compound  space group  method  resistivity times mean free path, ρλ (along c) [10⁻¹⁶ Ω m²]
Ca2AuZn3  R-3m  r2SCAN  12.86
Sr3CaZn2  P4/mmm  r2SCAN  26.95
SrCa2Au3  P4/mmm  r2SCAN  12.23
BaSr2Zn  P4mm  r2SCAN  23.94
Ru2Rh  R32  r2SCAN  5.958
SrAg2GaSn  I4mm  PBEsol  11.04
Ca2Ag3La  P4/mmm  r2SCAN  15.26
BaRh2B2  I4/mmm  PBEsol  41.53